{"compound": "La5Cu4As4O4Cl2", "space_group": "I4/mmm", "method": "r2SCAN", "heat of formation [eV atom⁻¹]": -2.14}
{"compound": "Sc2PtAuGe2", "space_group": "P3m1", "method": "r2SCAN", "scandium 3d occupation number per atom": 1.9, "normalized first moment of the occupied Sc 3d projected density of states about E_F [eV]": -2.34, "platinum 5d occupation number per atom": 9.0, "normalized first moment of the occupied Pt 5d projected density of states about E_F [eV]": -3.81, "gold 5d occupation number per atom": 9.5, "normalized first moment of the occupied Au 5d projected density of states about E_F [eV]": -5.42}
{"compound": "Sr3Mg4In4", "space_group": "Immm", "method": "r2SCAN", "average interband ε₂ between 800 and 2500 nm": 23}
{"compound": "Ge2Sb2Se5", "space_group": "P-3m1", "method": "r²SCAN+rVV10", "rigidity modulus [GPa]": 20.9, "Young's modulus E [GPa]": 51.8, "Poisson coefficient": 0.24, "ρ_calc [g/cc]": 5.69, "hydrostatic bulk modulus [GPa]": 28.9, "universal elastic anisotropy index": 2.0}
{"compound": "Y3ONS2", "space_group": "C2/m", "method": "r2SCAN", "magnitude of e²qQ/h at the N site [MHz]": 0.857, "maximum nitrogen nuclear quadrupole resonance (NQR) frequency [MHz]": 0.713}
{"compound": "RhPd2Pt", "space_group": "P6_3/mmc", "method": "r2SCAN", "avg. Bader vol. (Rh) [Å³]": 14.4, "avg. Bader vol. (Pd) [Å³]": 14.3, "avg. Bader vol. (Pt) [Å³]": 16.2}
{"compound": "ScMn2SiC", "space_group": "Cmcm", "method": "r2SCAN", "avg. Bader vol. (Sc) [Å³]": 10.3, "avg. Bader vol. (Mn) [Å³]": 11.8, "avg. Bader vol. (Si) [Å³]": 16.3, "avg. Bader vol. (C) [Å³]": 13.6}
{"compound": "CaLa2P", "space_group": "R-3m", "method": "r²SCAN+rVV10", "total magnetic moment per atom [μB per atom]": 0.00}
{"compound": "Ca5Sn2Sb6", "space_group": "Pbam", "method": "r²SCAN+rVV10", "mean net atomic charge of Ca from Bader analysis [e]": 1.41, "mean net atomic charge of Sn from Bader analysis [e]": 0.15, "mean net atomic charge of Sb from Bader analysis [e]": -1.23}
{"compound": "Rb3Ca2HgF9", "space_group": "P-3m1", "method": "r2SCAN", "electron effective mass [m_0]": 1.10}
{"compound": "Au6GaSn", "space_group": "R-3", "method": "r2SCAN", "mean net atomic charge of Au from Bader analysis [e]": -0.28, "mean net atomic charge of Ga from Bader analysis [e]": 0.82, "mean net atomic charge of Sn from Bader analysis [e]": 0.88}
{"compound": "ScCuSn", "space_group": "F-43m", "method": "r2SCAN", "Fermi-level DOS including spin-orbit effects [per eV per atom]": 0.15}
{"compound": "CoSc2SnO6", "space_group": "R3", "method": "r²SCAN+U", "energy offset ΔE to the next same-spin valence band [eV]": 0.00}
{"compound": "Hf3PdAu2Al3", "space_group": "P-62m", "method": "r2SCAN", "small-sphere absorption in water over the 400–700 nm range [μm²/μm³]": 13, "small-sphere absorption in water over the 700–1350 nm range [μm²/μm³]": 4.5}
{"compound": "CH5ClNO3PZn", "space_group": "P2_1/c", "method": "r²SCAN+rVV10", "density of states effective mass of holes [m_0]": 13, "effective valence band density of states (300 K) [per cm³]": 1.1e+21, "energy separation ΔE to the next valence band [eV]": 0.00}
{"compound": "GdS", "space_group": "Fm-3m", "method": "r2SCAN", "Gd 5d PDOS at E_F (states/eV/Gd atom)": 0.63, "Gd 4f PDOS at E_F (states/eV/Gd atom)": 0.15, "S 3p PDOS at E_F (states/eV/S atom)": 0.061}